Simulation summary

DFT (LDA) predicts that Al7Ni3Pt2Ir2 (P4/mmm) has an electronic density of states near the Fermi level (within about 0.4 eV) of 0.331 states/eV per atom. r²SCAN-L predicts that Bi2Sc2Tl2S (I4/mmm) (remark: doubtful: it includes the strain energy of another functional's geometry) has a formation energy from the elements of -0.7 eV per atom. PBE0 predicts that ZnCd3S2Te2 (Pm) has a calculated energy gap of 1.7 eV. r²SCAN+D3(BJ) gives As2S2Se (R-3m) (in the unit cell of Sc2S2Se) a harmonic mean of the directional hole effective masses of 0.581 m_e, a G_VRH of 22.67 GPa, a Hill Young's modulus E_H of 54.19 GPa, a single-crystal elastic constant C11 of 97.40 GPa and a single-crystal elastic constant C12 of 27.09 GPa. DFT-HSE06 gives RbAgC2 (P42/mmc) a calculated E_g^dir of 3.547 eV. DFT-r2SCAN predicts that Bi2Fr9Sb (Immm) (ε_biax = -1.5% in the (010) plane) has a calculated E_g^dir of 0.505 eV. N12 predicts that Fe2SrO6 (P6_3/mcm) (remark: not the ground state) has a formation energy from the elements of -1.4 eV per atom. rev-vdW-DF2 predicts that SnPbSeTe (P6_3mc) (remark: doubtful: the gap is so narrow that the bands may be inverted) has a harmonic mean of the directional hole effective masses of 0.290 m_e. sX-LDA gives CuK5As2 (R-3m) a calculated E_g^dir of 0.966 eV. DFT-PBEsol predicts that AgNi6Ir (P4/mmm) has an average volume per atom of 12 Å^3/atom. DFT-PBEsol predicts that InV2O6 (C2/m) has an average volume per atom of 11 Å^3/atom. DFT-HSE06 gives MnN2S2 (P-3m1) a net spin moment of 0.6 Bohr magnetons per atom. DFT-PBEsol gives YbI2 (Pnma) an electron effective mass of 0.48 m_e. DFT-r2SCAN predicts that In3Mn2 (P4/m) (remark: not the ground state) has an incompressibility of 56 GPa. PBEsol+D3 predicts that Na3AuTe2 (I4132) (+3.6% uniaxial strain along [111]) has a calculated energy gap of 2.0 eV. DFT (LDA) gives Sn2Cu2AgAu2 (C2/m) a formation energy from the elements of 0.0 eV per atom.